{"compound": "AuGe2S2", "space_group": "C2/m", "method": "r²SCAN+rVV10", "mean Bader basin volume (Au) [Å³]": 22.5, "mean Bader basin volume (Ge) [Å³]": 14.8, "mean Bader basin volume (S) [Å³]": 26.5}
{"compound": "hexagonal Mo2 Se1 Te3", "space_group": "P-6m2", "method": "r²SCAN+rVV10", "hole mass (in the ab plane) [m_e]": 0.83, "hole mass (along c) [m_e]": 30}
{"compound": "hexagonal In1 Ir1 Nb1", "space_group": "P-62m", "method": "r2SCAN", "volume [Å³ per atom]": 17.2}
{"compound": "hexagonal Au3 Mg3 Sr1", "space_group": "P63/m", "method": "r2SCAN", "electrons per atom (filled shells, Au 5d)": 9.8, "band centre from the Fermi level (filled shells, Au 5d) [eV]": -4.87}
{"compound": "monoclinic Se3 Sn1 U1", "space_group": "P21/m", "method": "r²SCAN+rVV10", "volume [Å³ per atom]": 26.8}
{"compound": "monoclinic Co1 O2", "space_group": "C2/m", "method": "r²SCAN+U", "formation energy [eV per atom]": -0.86}
{"compound": "RbGe3NbO9", "space_group": "P-6c2", "method": "r2SCAN", "mean electron effective mass [electron masses]": 1.50}
{"compound": "Sc5Mg3", "space_group": "P4/mmm", "method": "r2SCAN", "nearest neighbours (Sc–Mg) [Å]": 3.19, "nearest neighbours (Sc–Sc) [Å]": 3.21}
{"compound": "SrTi2O5", "space_group": "Cmcm", "method": "r2SCAN", "mean electron effective mass [electron masses]": 2.10}
{"compound": "orthorhombic Hf1 Rh1 Zr1", "space_group": "Cmcm", "method": "r2SCAN", "unscreened plasma energy of free electrons [eV]": 3.97, "least unscreened plasma energy over polarisations [eV]": 3.41, "lowest plasmon [eV]": 13.09, "sunlight absorbed by an opaque piece [%]": 41, "daylight through a 10 nm film [%]": 18, "width of hyperbolic range [eV]": 0.00}
{"compound": "orthorhombic Cr3 N1", "space_group": "C2221", "method": "r2SCAN", "log moment slope with log volume": 1.39, "hydrostatic bulk modulus [GPa]": 125}
{"compound": "cubic F6 Hf1 V1", "space_group": "Fm-3m", "method": "r²SCAN+U", "bulk modulus [GPa]": 83}
{"compound": "hexagonal Cu2 Ir1 Mg3 Y3", "space_group": "P-62m", "method": "r2SCAN", "interband ε2 (0.5 eV)": 77, "interband ε2 (0.75 eV)": 57, "interband ε2 (1 eV)": 32, "interband ε2 (1.25 eV)": 25, "interband ε2 (1.5 eV)": 18, "interband ε2 (2 eV)": 14}
{"compound": "RhPt3Ge2", "space_group": "Pmc21", "method": "r2SCAN", "reflectance (450 nm) [%]": 49, "reflectance (550 nm) [%]": 51, "reflectance (633 nm) [%]": 55, "reflectance (650 nm) [%]": 55}
{"compound": "orthorhombic Ba4 Cu1 Pd3", "space_group": "Pmm2", "method": "r2SCAN", "nearest neighbours (Pd–Cu) [Å]": 2.65, "nearest neighbours (Pd–Pd) [Å]": 2.92, "nearest neighbours (Ba–Pd) [Å]": 3.20, "nearest neighbours (Ba–Cu) [Å]": 3.23}
{"compound": "Ti5VMn4", "space_group": "P4/mmm", "method": "r2SCAN", "mean Bader basin volume (Ti) [Å³]": 11.5, "mean Bader basin volume (V) [Å³]": 17.8, "mean Bader basin volume (Mn) [Å³]": 18.1}
{"compound": "Ag8Ga2Al", "space_group": "C2/m", "method": "r2SCAN", "nearest neighbours (Ag–Ga) [Å]": 2.78, "nearest neighbours (Ag–Al) [Å]": 2.81, "nearest neighbours (Ag–Ag) [Å]": 2.82}
{"compound": "Heusler ScCo2Ga", "method": "r2SCAN", "colour CIELAB (L*)": 76, "colour CIELAB (a*)": -3, "colour CIELAB (b*)": 3, "colour CIELAB (C*)": 4}
{"compound": "rhombohedral O6 Pb2 Sb1 Tm1", "space_group": "R-3", "method": "r2SCAN", "bulk modulus [GPa]": 135}
{"compound": "triclinic O10 Os2 Sm3", "space_group": "P-1", "method": "r2SCAN", "resistivity times mean free path along worst axis [×10⁻¹⁶ Ω m²]": 240}
{"compound": "orthorhombic N1 Sn1 Ti3", "space_group": "Cmcm", "method": "r2SCAN", "shear modulus [GPa]": 70.1, "Young's modulus [GPa]": 182, "Poisson ratio": 0.29, "density [g/cm³]": 6.14, "hydrostatic bulk modulus [GPa]": 144, "universal anisotropy index": 0.62}
{"compound": "monoclinic Ir2 Rh1 Te6", "space_group": "C2/m", "method": "r2SCAN", "elastic constant (C46) [GPa]": 3.2}
{"compound": "Ti5Au", "space_group": "Cmmm", "method": "r2SCAN", "states at the Fermi level [per eV per atom]": 0.59}
{"compound": "orthorhombic Ga5 Mg6 Sn1", "space_group": "Immm", "method": "r2SCAN", "resistivity times mean free path along worst axis [×10⁻¹⁶ Ω m²]": 9.84}